Simulation summary

DFT-PBEsol gives CSi3 (space group R3m) an a of 3.313 angstrom, a c-axis lattice parameter of 18.00 angstrom, a calculated density of 2.804 g/cc, an average nearest-neighbour interatomic distance of 2.016 angstrom and a shortest interatomic contact of 1.909 angstrom.